## trigonal Y$_{2}$Se$_{3}$ (P-3m1)
hybrid DFT (HSE06) results
calculated band gap: 1.8 eV

## Ge8SiC (Imm2), -2.4% biaxial strain in the (001) plane
DFT (r2SCAN) results
density of states within about 0.2 eV of the Fermi level: 0.052 states/eV per atom
energy relative to the unstrained cell: 12.54 meV/atom
mean in-plane stress, positive in tension: -4.297 GPa